Computed values

PBE predicts that HfCdZnGeO6 (R3, no. 146) (+2.25% biaxial strain parallel to (0001)) has an energy relative to the unstrained cell of 12.19 meV/atom and a mean in-plane stress, positive in tension of 7.573 GPa.